First-principles data

- Li<sub>2</sub>CrOCl<sub>5</sub> (space group #8): PET-OMat-S (machine-learned potential) lowest zone-center optical phonon frequency (negative if imaginary) 39.86 cm^-1